DFT results

At the GW (G₀W₀@r2SCAN) level, CuAu-ordered Ga0.5Al0.5As (#115) shows a theoretical band gap Eg of 2.12 eV.
At the HSE06 level, WO(P2O7) (C2/m) shows a theoretical band gap Eg of 3.62 eV.
At the r²SCAN level, TbAgPo2 (#19) (remark: 4f levels left out) shows a theoretical band gap Eg of 0.79 eV.
At the HSE06 level, sodium tetrafluoroaurate(III) (#140) shows a theoretical band gap Eg of 4.24 eV.